DFT results

When the band of the bend of OH bonded to Si (mixed with the Si-O stretch of OH bonded to Si; the lower in wavenumber of 2 such; 3 modes per cell) at the reacting site before the step O-MoOCl3* + H → O-MoOCl2* + HCl (earlier: MoOCl4 binds at O-H and loses Cl as HCl) on OH-terminated α-cristobalite SiO₂(101) with 4.9 single Si-OH groups per nm² (slab model with a cell area of 1.6 nm²) is calculated with r2SCAN+rVV10, the share of the named motion in the band is 66 %.